PF3 adsorbed on Rh(111) precovered with 4.0 CO per nm², 1.01 nm² cell / rev-vdW-DF2 / sum of net atomic Bader charges over the adsorbate 0.14 e / work function change upon adsorption, ΔΦ -0.26 eV / harmonic ν_max of the adsorbate 847 cm⁻¹
3C-SiC, Al_C defect, net charge +3, 2 unpaired e⁻, Al relaxes off-site to a V-Al_i-like complex, 1E20 defects/cc, no scattering by free electrons or holes / HSE06 (partly with r²SCAN force constants) + T-matrix and Boltzmann transport (remark: the same calculation in r2SCAN missed its lab check on dopants that give free carriers; the defect's scattering is probably a little low; leaves out scattering by the defect's spin or reorientation; may not be converged in the phonon mesh; from a small supercell, whose images affect the defect strongly) / phonon heat conductivity at a temperature of 200 K 241 W m-1 K-1 / phonon heat conductivity at a temperature of 400 K 144 W m-1 K-1 / phonon heat conductivity at a temperature of 600 K 107 W m-1 K-1
amorphous InGaZnO4 (cooled at 270 K/ps), In atom (bonded to 5 O; 3.52 Å from the defect) at an O vacancy holding two H (charge 0; as two H on metals; the missing O was bonded to 1 In, 1 Ga and 2 Zn; nearest metals Ga at 1.8 Å, Zn at 2.0 Å, In at 2.2 Å, Zn at 2.3 Å and In at 3.6 Å) / HSE06 on r²SCAN geometries (remark: such values missed their lab check, which had only other elements; a learned potential made the glass) / ¹¹⁵In nuclear quadrupole coupling constant (C_Q) -124 MHz
O on Se's site in free-standing monolayer WSe2 (2H) under 2% biaxial tension / rev-vdW-DF2 (remark: a lower bound, as the guest's own compounds aren't counted; not checked against measurements) / formation energy in charge state 0, W-rich conditions, with O in equilibrium with O2 gas -2.26 eV / formation energy in charge state 0, Se-rich conditions, with O in equilibrium with O2 gas -1.54 eV
In2O3 (Ia-3) with W on 3.12% of the In sites (9.5×10²⁰ cm⁻³), periodic array of neutral dopants, site beside 6 O, at the undoped r2SCAN lattice, site symmetry 2, no spin-orbit coupling / HSE06 on r²SCAN geometries (remark: this method missed its lab check; another form is close in energy, and other methods may prefer it) / Fermi level position with respect to the valence band edge (EF − Ev) 3.764 eV / shift of the absorption edge to higher energy 1.181 eV / conduction-electron optical mass m_opt 0.380 m_0 / unscreened plasma energy ħω_p 1.86 eV
amorphous In-Ga oxide (In:Ga = 1:2), In atom (bonded to 5 O; 3.86 Å from the defect) at an O vacancy holding two H (charge +2; as one H on metal and a hydroxyl; the missing O was bonded to 4 Ga; nearest metals Ga at 1.8 Å, Ga at 2.0 Å, Ga at 2.2 Å, Ga at 2.2 Å and Ga at 3.3 Å) / LAK on r²SCAN geometries (remark: such values missed their lab check, which had only other elements; a learned potential made the glass) / ¹¹⁵In nuclear quadrupole coupling constant (C_Q) -231 MHz
SiO2(101) (α-cristobalite, single SiOH: 4.9 nm⁻²), C atom (in C6H21HfN3O4Ta; bonded to 3 H and N; one of 6 alike) of the adsorbed product of the step Ta-O-H* + Hf(NMe2)4 → Ta-O-Hf(NMe2)3* + HNMe2 (earlier: TaCl5 binds at O-H and loses Cl as HCl, then H2O replaces the grafted group's Cl with OH, releasing HCl (four times)), adsorbed at an areal density of 0.61/nm² / r²SCAN on r²SCAN+rVV10 geometries (remark: the product may have lower forms) / C Bader charge (ground state) 0.34 e / Bader atomic charge q(C) in the core-hole final state, hole charge counted -0.77 e / number of electrons gained by the adsorbate on core-hole formation from Bader analysis, which overestimates the charge transfer 0.06 / highest minus lowest initial-state C 1s core-level shift (CLS) among like atoms 0.47 eV
gas-phase reaction Ru(chd)(CO)3 → Ru(chd)(CO)2 + CO, chd: 1,3-cyclohexadiene / PBE0-D3(BJ) / r(Ru-C), leaving ligand, reactant geometry 1.915 Å / total Wiberg-Mayer bond order to the dissociating ligand 0.88 / relaxed force constant of the bond that breaks 265 N/m / net Bader charge on the leaving group in the reactant -0.18 e / bond snapping energy (electronic, unrelaxed fragments) 210 kJ mol⁻¹
monoclinic HfO2 (P21/c), Cd on Hf's site, net spin 1 μB at charge -1 and 0 μB at charge -2 / HSE06 + one-dimensional multiphonon theory (remark: one charge is never the lowest (negative U); the carrier changes its orbital on the way; the host also self-traps holes; from an extrapolated curve; other routes probably dominate; such values missed their lab check badly, and real capture can be far faster) / direct multiphonon-emission cross section for valence-band hole capture at 300 K, q = -2 2.6e-15 cm² / direct multiphonon-emission cross section for valence-band hole capture at 150 K, q = -2 5.3e-15 cm² / direct multiphonon-emission cross section for valence-band hole capture at 450 K, q = -2 1.6e-15 cm² / hole trapping coefficient at 300 K via direct multiphonon emission, trap charge state -2 prior to capture 1.7e-08 cm³/s / Ea(σp) near 300 K, q = -2 before capture -0.03 eV
a-Si3N4 surface bearing 4.3 NH2 groups and 4.3 NH groups per nm², reaction N-H* + Mo(cht)(CO)3 → N-Mo(CO)3(cht·H)* (Mo(cht)(CO)3 = tricarbonyl(cycloheptatriene)molybdenum), A = 1.16 nm² per cell / HSE06-D3(BJ)//r²SCAN+rVV10 (remark: not checked against measurements; its edge-sharing tetrahedra may be unusually reactive; one patch of a glass that a learned potential made; the slab has a lower form) / energy change of reaction from isolated reactants to adsorbed products 0.19 eV
Si28B6P4O75 model of BPSG with three B and two P for every 14 Si, reaction Si-O + H2 → Si-H + H-O of one molecule with one Si-O bond, TS structure for a 1.62 Å scissile bond chosen as representative, where the attacked silicon has 4 O ligands and the leaving oxygen binds 2 Si at 136° to the bond / r²SCAN+rVV10 (remark: the glass is a bond-switching model) / imaginary-mode wavenumber with the rest of the host held rigid 1061 cm⁻¹ / distance of the departing oxygen atom from the attacked silicon atom 1.91 Å / Si···H separation of the attacked centre and the guest molecule's attacking atom 1.63 Å / distance between the attacking H of the molecule and the transferred H 1.06 Å / distance between the leaving O and the transferred H 1.19 Å
neutral Pt atom interacting with a neutral Pb atom in vacuum, different orbitals for different spins, lowest state found / scalar-relativistic r²SCAN / net number of unpaired spins at a separation of 1.8 Å 0.00 / net number of unpaired spins at a separation of 2 Å 0.00 / net number of unpaired spins at a separation of 2.2 Å 0.00